First-principles data

* AgSb2AlTe5 (P3m1), Ge substituting for Al, 1 in 4: LDA DOS near EF (about ±0.4 eV) 0.270 states/eV per atom
* Li3Pb (Fm-3m), neutral Li vacancy (next to 8 Li), 32-atom cell: PBE+D3(BJ) DOS near EF (about ±0.4 eV) 0.346 states/eV per atom
* tetragonal Re₂Ta (I4/mmm), niobium on the rhenium site (Nb_Re), 1 in every 18 substituted: PBEsol (remark: doubtful: the k-mesh, or the interpolation on it, may be too coarse) DOS near EF (about ±0.4 eV) 0.633 states/eV per atom
* rhombohedral Ni₃Co₃FeMn (R3̄m), neutral cobalt-on-iron antisite (Co_Fe), 32 atoms/cell: PBEsol DOS near EF (about ±0.4 eV) 1.122 states/eV per atom, spin polarisation near the Fermi level -29.13 %, net spin magnetization integrated over the cell 47.7 μB, largest on-site spin moment 2.795 μB
* trigonal NbWS₂Se₂ (P3m1), bismuth on the selenium site (Bi_Se) (next to 3 Nb), doped with 12.5% bismuth: optB88-vdW DOS near EF (about ±0.4 eV) 0.307 states/eV per atom
* cubic ordered Hf₀.₇₅Ti₀.₂₅N (Pm3̄m): AM05 DOS near EF (about ±0.4 eV) 0.374 states/eV per atom
* D019 SnMg₃, neutral tin vacancy (V_Sn), 24 atoms/cell: r²SCAN DOS near EF (about ±0.4 eV) 0.391 states/eV per atom
* orthorhombic SnCd₃S₄ (Cmmm), arsenic on the sulfur site (As_S) (next to 4 Cd and 2 Sn), doped with 25% arsenic: revPBE (remark: doubtful: the average over energy may be far from the value at the Fermi level itself, and can even change the other way) DOS near EF (about ±0.4 eV) 0.198 states/eV per atom
* Zr3N2 (R-3c), C substituting for N, 1 in 12: r²SCAN DOS near EF (about ±0.4 eV) 0.462 states/eV per atom
* cubic Zr₄C₃N (Pm3̄m): PBEsol (remark: doubtful) DOS near EF (about ±0.4 eV) 0.205 states/eV per atom
* ThTiB4 (Cmmm), neutral B vacancy (site 1 of 3), 24-atom cell: r2SCAN+SOC DOS near EF (about ±0.4 eV) 0.357 states/eV per atom
* orthorhombic CuAg₅Ge₂ (Pmm2), zinc on the germanium site (Zn_Ge) (site 1 of 2), doped with 25% zinc: LDA+SOC DOS near EF (about ±0.4 eV) 0.301 states/eV per atom
* cubic Hf₄CN₃ (Pm3̄m): PBEsol DOS near EF (about ±0.4 eV) 0.282 states/eV per atom
* rock-salt HfN (Fm3̄m), neutral nitrogen vacancy (V_N), 32 atoms/cell: rev-vdW-DF2 DOS near EF (about ±0.4 eV) 0.314 states/eV per atom
* In2AlP3 (P-3m1), Ge substituting for Al, 1 in 4: PBEsol DOS near EF (about ±0.4 eV) 0.402 states/eV per atom
* tetragonal V₂Zr (I4₁/amd), sodium on the zirconium site (Na_Zr), doped at 1 in 8, biaxially strained by +2.4% in the (001) plane: AM05 DOS near EF (about ±0.4 eV) 1.534 states/eV per atom